Computed values

Crystal & Space group & System & Method & Remark & Result \\
\hline
monoclinic Ba$_{4}$PtP & C2/c & (001)-oriented surface, 9.5 Å film & r²SCAN & - & work function Φ 2.29 eV \\
Ba$_{2}$CoN$_{2}$ & - & (001) slab, about 13 Å thick (on the ordered crystal's own axes), with O for the outermost N & PBEsol & - & mean nearest-neighbour (NN) spacing 2.173 Å; distance between the outermost atomic planes 10.01 Å; first-neighbor distance from a substitutional site to the film's host atoms 1.812 Å \\
monoclinic Cs$_{2}$Li$_{3}$Br$_{5}$ & C2/m & S dopant on a Br site (4-fold site), 1 in 15 & PBEsol & - & calculated maximum gap around the Fermi energy 2.814 eV; calculated electronic gap between occupied and empty levels 0.909 eV \\
trigonal WMoC & P-3m1 & (10-10)-oriented surface, 7.9 Å film & MACE-MPA-0 (machine-learned potential) & - & γ$_{surf}$ 3.09 J m-2 \\
suredaite (PbSnS$_{3}$) & - & (010)-oriented surface, 7.8 Å film & optPBE-vdW & doubtful: it includes the strain energy of another functional's geometry & γ$_{surf}$ 0.39 J m-2 \\
monoclinic Lu$_{3}$ScC$_{3}$ & Cc & - & PBEsol & - & calculated E$_{g}$ 0.31 eV \\
tetragonal Na$_{2}$Fe$_{2}$OSe$_{2}$ & I4/mmm & - & PBEsol & - & average volume per atom 16.8 Å3/atom \\
monoclinic In$_{5}$AsSb$_{4}$ & Cm & - & PBEsol & - & Debye temperature from elastic constants 200.7 K \\
tetragonal YSc$_{2}$Zn & P4/mmm & neutral B interstitial, 32-atom cell & r²SCAN & - & DOS within ~0.4 eV of E$_{F}$ 1.121 states/eV per atom \\
cubic Ta$_{3}$Cr & Fm-3m & - & r2SCAN-L & - & DOS within ~0.4 eV of E$_{F}$ 1.250 states/eV per atom \\
tetragonal CaLaZn & I4mm & neutral Ca-on-Zn antisite, 27-atom cell, from the pure elements & PET-OMat-S (machine-learned potential) & - & E$_{form}$ 1.30 eV \\
tetragonal Cs$_{3}$KS$_{2}$ & P-4m2 & neutral Cs-on-K antisite, 24-atom cell & r²SCAN & - & calculated maximum gap around the Fermi energy 2.274 eV; calculated electronic gap between occupied and empty levels 2.274 eV \\